At the DFT (r2SCAN) level, AlCNSi (P3m1) (biaxial ε∥ = +1.2%, (0001) plane) shows an atomic volume of 11 A^3/atom. At the hybrid DFT (HSE06) level, AlCa3Li2 (P4/mmm) shows a calculated electronic band gap of 0.0 eV. At the DFT (LDA) level, TiIrCo4 (F-43m) (remark: doubtful: it includes the strain energy of another functional's geometry) shows an enthalpy of formation of -0.2 eV per atom. According to DFT (r2SCAN), V2Zn3 (P-1) has a magnetic moment per atom of 0.2 Bohr magnetons per atom. According to r2SCAN+D3(BJ), Hf2Se3Te (P3m1) has an enthalpy of formation of -1.4 eV per atom. At the PET-MAD-S 1.6 (machine-learned potential) level, HfN4Ti2V (Pmmm) shows an enthalpy of formation of -1.8 eV per atom. At the DFT-PBEsol level, AsTe2Tl (R3m) shows a C44 of 24.00 GPa, a polycrystalline Poisson's ratio ν (Hill average) of 0.282, a longitudinal sound velocity vl (polycrystalline) of 2.964 km/s, a transverse wave speed cT in a polycrystalline solid of 1.634 km/s and a Debye temperature derived from elastic moduli of 175.2 K. At the revTPSS level, GaIn4PSb4 (R3m) shows a DOS within ~0.2 eV of EF of 0.046 states/eV per atom. At the DFT (r2SCAN) level, CaLuZn4 (F-43m) shows a room-temperature resistivity of 17 uOhm cm. According to DFT (LDA), NbWMo2 (F-43m) has an atomic volume of 16 A^3/atom. At the DFT-PBEsol level, LaNiRu (Imma) shows an enthalpy of formation of -0.2 eV per atom. In experiments on Co2FeGa (Fm-3m), the saturation moment per atom is 1.29 μB (at 4.2 or 5 K). According to rSCAN, Heusler Co2FeGa has a magnetic moment per atom of 1.3 Bohr magnetons per atom. At the PET-OMAD-S (machine-learned potential) level, MgZnRh2N2 (P4/mmm) shows a bulk elastic modulus of 178 GPa. At the r2SCAN+D3(BJ) level, Ga2In2S3Se (R3m) (biaxial ε∥ = +1%, (0001) plane) shows a wavenumber of the lowest-lying optical phonon at the Brillouin zone centre (negative if imaginary) of 21.11 cm-1. When AgIO3 (Pca21) is measured, the formation enthalpy is -171.1 kJ/mol (298 K). At the DFT (LDA) level, AgIO3 (R3m) shows an enthalpy of formation of -0.4 eV per atom. According to AM05, Ge2Si4Ta2Zr (C222) has a DOS within ~0.2 eV of EF of 0.215 states/eV per atom.